Crystal & Symmetry & Functional & Theoretical min. direct gap [eV] & Hole effective mass (harmonic mean over directions) [m₀] \\
\hline
hexagonal Rb$_2$Ag$_2$SeTe & #187 & DFT-HSE06 & 0.748 & 0.226 \\